First-principles data

compound  case  method  transition level above valence band (+2/0) [eV]  transition level above valence band (0/-1) [eV]  transition level above valence band (-1/-2) [eV]
sapphire (aluminum(III) oxide)  complex formed by a Ge-for-Al substitution and a Zr-for-Al substitution  r2SCAN meta-GGA  3.86  5.86  6.23